DFT results

compound & symmetry & system & method & minimum optical phonon frequency ω$_{min}$ at the Γ point (imaginary modes negative) [cm⁻¹] \\
\hline
ordered Si$_{0.5}$Ge$_{0.5}$ & P3m1, No. 156 & +3% biaxial strain in the (0001) plane & GFN1-xTB (tight binding) & 50.65 \\